r²SCAN + T-matrix and Boltzmann transport run on 4H-SiC (P6_3mc), W_C, 4H polytype, hexagonal (h) C site, neutral, W relaxed off the site, like an interstitial beside a vacancy, 1e20 defects/cm³ (remark: this method missed its lab check) finished: average phonon-defect relaxation rate 1/τ at 2 THz, mass mismatch only = 4.3 ns⁻¹, average phonon-defect relaxation rate 1/τ at 3 THz, mass mismatch only = 52 ns⁻¹, average phonon-defect relaxation rate 1/τ at 4 THz, mass mismatch only = 700 ns⁻¹, average phonon-defect relaxation rate 1/τ at 6 THz, mass mismatch only = 140 ns⁻¹, average phonon-defect relaxation rate 1/τ at 8 THz, mass mismatch only = 64 ns⁻¹, average phonon-defect relaxation rate 1/τ at 12 THz, mass mismatch only = 79 ns⁻¹
PBEsol (partly with r²SCAN force constants) + T-matrix and Boltzmann transport run on zinc blende AlP (F-43m), O_P, charge +1, O relaxed off the site, no free-carrier scattering, 1e20 defects/cm³ (remark: the same calculation in r2SCAN missed its lab check on dopants that give free carriers) finished: average phonon-defect relaxation rate 1/τ at 1 THz, mass mismatch only = 0.013 ns⁻¹, average phonon-defect relaxation rate 1/τ at 1.5 THz, mass mismatch only = 0.068 ns⁻¹, average phonon-defect relaxation rate 1/τ at 2 THz, mass mismatch only = 0.24 ns⁻¹, average phonon-defect relaxation rate 1/τ at 3 THz, mass mismatch only = 2.1 ns⁻¹, average phonon-defect relaxation rate 1/τ at 4 THz, mass mismatch only = 9.3 ns⁻¹, average phonon-defect relaxation rate 1/τ at 6 THz, mass mismatch only = 20 ns⁻¹
HSE06 (partly with r²SCAN force constants) + T-matrix and Boltzmann transport run on wurtzite ZnO, C_O, neutral, 2 unpaired electrons, 1e20 defects/cm³ (remark: the same calculation in r2SCAN missed its lab check; leaves out scattering by the defect's spin or reorientation; the change in the bonds probably reaches beyond the atoms calculated; from a small supercell, whose images affect the defect strongly; the longest shear waves are probably too slow) finished: average phonon-defect relaxation rate 1/τ at 0.5 THz, mass mismatch only = 3.9e-05 ns⁻¹, average phonon-defect relaxation rate 1/τ at 1 THz, mass mismatch only = 0.00055 ns⁻¹
PBEsol (partly with r²SCAN force constants) + T-matrix and Boltzmann transport run on ZnInGaO4 (R3m), Nb_Zn, ordered model, charge +3, no free-carrier scattering, 1e20 defects/cm³ (remark: the same calculation in r2SCAN missed its lab check on dopants that give free carriers; the real, disordered material conducts heat much less well) finished: average phonon-defect relaxation rate 1/τ at 0.5 THz, mass mismatch only = 0.0010 ns⁻¹, average phonon-defect relaxation rate 1/τ at 1 THz, mass mismatch only = 0.018 ns⁻¹, average phonon-defect relaxation rate 1/τ at 1.5 THz, mass mismatch only = 0.11 ns⁻¹, average phonon-defect relaxation rate 1/τ at 2 THz, mass mismatch only = 0.66 ns⁻¹, average phonon-defect relaxation rate 1/τ at 3 THz, mass mismatch only = 12 ns⁻¹, average phonon-defect relaxation rate 1/τ at 4 THz, mass mismatch only = 17 ns⁻¹
PBEsol (partly with r²SCAN force constants) + T-matrix and Boltzmann transport run on β-Ga2O3 (C2/m), B_Ga, tetrahedral Ga site, neutral, B relaxed off the site, 1e20 defects/cm³ (remark: the same calculation in r2SCAN missed its lab check) finished: average phonon-defect relaxation rate 1/τ at 1.5 THz, mass mismatch only = 0.30 ns⁻¹, average phonon-defect relaxation rate 1/τ at 2 THz, mass mismatch only = 1.1 ns⁻¹, average phonon-defect relaxation rate 1/τ at 3 THz, mass mismatch only = 5.1 ns⁻¹, average phonon-defect relaxation rate 1/τ at 4 THz, mass mismatch only = 19 ns⁻¹, average phonon-defect relaxation rate 1/τ at 6 THz, mass mismatch only = 47 ns⁻¹
PBEsol (partly with r²SCAN force constants) + T-matrix and Boltzmann transport run on wurtzite AlN (P6_3mc), Zr_Al, charge +1, no free-carrier scattering, 1e20 defects/cm³ (remark: the same calculation in r2SCAN missed its lab check on dopants that give free carriers) finished: average phonon-defect relaxation rate 1/τ at 2 THz, mass mismatch only = 0.98 ns⁻¹, average phonon-defect relaxation rate 1/τ at 3 THz, mass mismatch only = 7.7 ns⁻¹, average phonon-defect relaxation rate 1/τ at 4 THz, mass mismatch only = 53 ns⁻¹, average phonon-defect relaxation rate 1/τ at 6 THz, mass mismatch only = 150 ns⁻¹, average phonon-defect relaxation rate 1/τ at 8 THz, mass mismatch only = 63 ns⁻¹, average phonon-defect relaxation rate 1/τ at 12 THz, mass mismatch only = 58 ns⁻¹
r²SCAN + T-matrix and Boltzmann transport run on MgO (Fm-3m), P on O's site, neutral, 1 unpaired electron, 1e20 defects/cm³ (remark: this method missed its lab check; leaves out scattering by the defect's spin or reorientation; the change in the bonds probably reaches beyond the atoms calculated) finished: average phonon-defect relaxation rate 1/τ at 2 THz, mass mismatch only = 0.033 ns⁻¹, average phonon-defect relaxation rate 1/τ at 3 THz, mass mismatch only = 0.17 ns⁻¹, average phonon-defect relaxation rate 1/τ at 4 THz, mass mismatch only = 0.59 ns⁻¹, average phonon-defect relaxation rate 1/τ at 6 THz, mass mismatch only = 3.7 ns⁻¹, average phonon-defect relaxation rate 1/τ at 8 THz, mass mismatch only = 8.9 ns⁻¹, average phonon-defect relaxation rate 1/τ at 12 THz, mass mismatch only = 19 ns⁻¹
PBEsol (partly with r²SCAN force constants) + T-matrix and Boltzmann transport run on C (Fd-3m), Pd_C, charge +2, no free-carrier scattering, 1e20 defects/cm³ (remark: the same calculation in r2SCAN missed its lab check on dopants that give free carriers; from a small supercell, whose images affect the defect strongly) finished: average phonon-defect relaxation rate 1/τ at 4 THz, mass mismatch only = 4.8 ns⁻¹, average phonon-defect relaxation rate 1/τ at 6 THz, mass mismatch only = 74 ns⁻¹, average phonon-defect relaxation rate 1/τ at 8 THz, mass mismatch only = 850 ns⁻¹, average phonon-defect relaxation rate 1/τ at 12 THz, mass mismatch only = 110 ns⁻¹, average phonon-defect relaxation rate 1/τ at 16 THz, mass mismatch only = 61 ns⁻¹, average phonon-defect relaxation rate 1/τ at 24 THz, mass mismatch only = 80 ns⁻¹
PBEsol (partly with r²SCAN force constants) + T-matrix and Boltzmann transport run on AlSb (F-43m), Ge on Al's site, charge +1, no free-carrier scattering, 1e20 defects/cm³ (remark: the same calculation in r2SCAN missed its lab check on dopants that give free carriers) finished: average phonon-defect relaxation rate 1/τ at 0.5 THz, mass mismatch only = 0.012 ns⁻¹, average phonon-defect relaxation rate 1/τ at 1 THz, mass mismatch only = 0.33 ns⁻¹, average phonon-defect relaxation rate 1/τ at 1.5 THz, mass mismatch only = 6.6 ns⁻¹, average phonon-defect relaxation rate 1/τ at 2 THz, mass mismatch only = 9.2 ns⁻¹, average phonon-defect relaxation rate 1/τ at 3 THz, mass mismatch only = 2.3 ns⁻¹
PBEsol (partly with r²SCAN force constants) + T-matrix and Boltzmann transport run on zinc blende GaP, Cl_P, charge +2, no free-carrier scattering, 1e20 defects/cm³ (remark: the same calculation in r2SCAN missed its lab check on dopants that give free carriers) finished: average phonon-defect relaxation rate 1/τ at 0.5 THz, mass mismatch only = 4.5e-05 ns⁻¹, average phonon-defect relaxation rate 1/τ at 1 THz, mass mismatch only = 0.00080 ns⁻¹, average phonon-defect relaxation rate 1/τ at 1.5 THz, mass mismatch only = 0.0050 ns⁻¹, average phonon-defect relaxation rate 1/τ at 2 THz, mass mismatch only = 0.025 ns⁻¹, average phonon-defect relaxation rate 1/τ at 3 THz, mass mismatch only = 0.19 ns⁻¹
r²SCAN + T-matrix and Boltzmann transport run on ZB GaAs, O_As, charge -1, O relaxed off the site, no free-carrier scattering, 1e20 defects/cm³ (remark: this method missed its lab check on dopants that give free carriers; rough, as a distortion around the defect is nearly unstable) finished: average phonon-defect relaxation rate 1/τ at 0.5 THz, mass mismatch only = 0.0076 ns⁻¹, average phonon-defect relaxation rate 1/τ at 1 THz, mass mismatch only = 0.13 ns⁻¹, average phonon-defect relaxation rate 1/τ at 1.5 THz, mass mismatch only = 0.75 ns⁻¹, average phonon-defect relaxation rate 1/τ at 2 THz, mass mismatch only = 4.0 ns⁻¹, average phonon-defect relaxation rate 1/τ at 3 THz, mass mismatch only = 19 ns⁻¹, average phonon-defect relaxation rate 1/τ at 4 THz, mass mismatch only = 6.4 ns⁻¹
HSE06 (partly with r²SCAN force constants) + T-matrix and Boltzmann transport run on B3 AlAs, B_As, charge -2, no free-carrier scattering, 1e20 defects/cm³ (remark: the same calculation in r2SCAN missed its lab check on dopants that give free carriers) finished: average phonon-defect relaxation rate 1/τ at 0.5 THz, mass mismatch only = 0.011 ns⁻¹, average phonon-defect relaxation rate 1/τ at 1 THz, mass mismatch only = 0.18 ns⁻¹, average phonon-defect relaxation rate 1/τ at 1.5 THz, mass mismatch only = 0.93 ns⁻¹, average phonon-defect relaxation rate 1/τ at 2 THz, mass mismatch only = 3.1 ns⁻¹, average phonon-defect relaxation rate 1/τ at 3 THz, mass mismatch only = 21 ns⁻¹, average phonon-defect relaxation rate 1/τ at 4 THz, mass mismatch only = 64 ns⁻¹
r²SCAN + T-matrix and Boltzmann transport run on β-Si3N4 (P63/m), Ge on Si's site, charge -2, Ge relaxed off the site, like an interstitial beside a vacancy, no free-carrier scattering, 1e20 defects/cm³ (remark: this method missed its lab check on dopants that give free carriers; this method makes the pure crystal's conductivity far too high) finished: average phonon-defect relaxation rate 1/τ at 2 THz, mass mismatch only = 0.37 ns⁻¹, average phonon-defect relaxation rate 1/τ at 3 THz, mass mismatch only = 3.0 ns⁻¹, average phonon-defect relaxation rate 1/τ at 4 THz, mass mismatch only = 9.1 ns⁻¹, average phonon-defect relaxation rate 1/τ at 6 THz, mass mismatch only = 86 ns⁻¹, average phonon-defect relaxation rate 1/τ at 8 THz, mass mismatch only = 76 ns⁻¹, average phonon-defect relaxation rate 1/τ at 12 THz, mass mismatch only = 50 ns⁻¹
PBEsol (partly with r²SCAN force constants) + T-matrix and Boltzmann transport run on zinc blende GeSi (F-43m), Ca_Si, ordered model, charge -2, Ca relaxed off the site, no free-carrier scattering, 1e20 defects/cm³ (remark: the same calculation in r2SCAN missed its lab check on dopants that give free carriers; from a small supercell, whose images affect the defect strongly; the real, disordered material conducts heat much less well; rough, as an atom is too loosely held to be harmonic) finished: average phonon-defect relaxation rate 1/τ at 0.5 THz, mass mismatch only = 0.00033 ns⁻¹, average phonon-defect relaxation rate 1/τ at 1 THz, mass mismatch only = 0.0058 ns⁻¹, average phonon-defect relaxation rate 1/τ at 1.5 THz, mass mismatch only = 0.037 ns⁻¹, average phonon-defect relaxation rate 1/τ at 2 THz, mass mismatch only = 0.22 ns⁻¹, average phonon-defect relaxation rate 1/τ at 3 THz, mass mismatch only = 1.9 ns⁻¹, average phonon-defect relaxation rate 1/τ at 4 THz, mass mismatch only = 1.2 ns⁻¹
HSE06 (partly with r²SCAN force constants) + T-matrix and Boltzmann transport run on bixbyite In2O3 (Ia-3), Mg on In's site, C2-symmetric In site, charge -1, no free-carrier scattering, 1e20 defects/cm³ (remark: the same calculation in r2SCAN missed its lab check on dopants that give free carriers) finished: average phonon-defect relaxation rate 1/τ at 0.5 THz, mass mismatch only = 0.0089 ns⁻¹, average phonon-defect relaxation rate 1/τ at 1 THz, mass mismatch only = 0.13 ns⁻¹, average phonon-defect relaxation rate 1/τ at 1.5 THz, mass mismatch only = 0.63 ns⁻¹, average phonon-defect relaxation rate 1/τ at 2 THz, mass mismatch only = 1.9 ns⁻¹, average phonon-defect relaxation rate 1/τ at 3 THz, mass mismatch only = 9.1 ns⁻¹, average phonon-defect relaxation rate 1/τ at 4 THz, mass mismatch only = 32 ns⁻¹
PBEsol (partly with r²SCAN force constants) + T-matrix and Boltzmann transport run on monoclinic HfO2 (P21/c), B on Hf's site, charge -1, B relaxed off the site, like an interstitial beside a vacancy, no free-carrier scattering, 1e20 defects/cm³ (remark: the same calculation in r2SCAN missed its lab check on dopants that give free carriers; the host's anharmonic force constants fit less well than usual) finished: average phonon-defect relaxation rate 1/τ at 1.5 THz, mass mismatch only = 0.91 ns⁻¹, average phonon-defect relaxation rate 1/τ at 2 THz, mass mismatch only = 2.7 ns⁻¹, average phonon-defect relaxation rate 1/τ at 3 THz, mass mismatch only = 14 ns⁻¹, average phonon-defect relaxation rate 1/τ at 4 THz, mass mismatch only = 39 ns⁻¹, average phonon-defect relaxation rate 1/τ at 6 THz, mass mismatch only = 52 ns⁻¹, average phonon-defect relaxation rate 1/τ at 8 THz, mass mismatch only = 16 ns⁻¹